Calculated properties

## monoclinic ZnAs2 (100)/orthorhombic Sb2Se3 (101) heterointerface
r2SCAN+rVV10 with HSE06 band edges results
valence band step from the substrate to the film: 0.916 eV
conduction band step from the substrate to the film: 0.455 eV

## hexagonal Mg (0001) deposited on cubic La2Hf2O7 (110)
r2SCAN+rVV10 results
shortest nearest-neighbor distance across the interface: 2.02 angstrom
interface dipole: 1.86 eV

## rhombohedral KLaS2 (10-14) deposited on cubic GaAs (110)
r2SCAN+rVV10 results
work of interfacial separation: 0.465 J m-2
shortest nearest-neighbor distance across the interface: 2.37 angstrom
interface dipole: -1.37 eV

## hexagonal MoP (0001) deposited on cubic MgAl2O4 (111)
r2SCAN+rVV10 results
remark: this method failed a lab check: work of separation
work of interfacial separation: 2.34 J m-2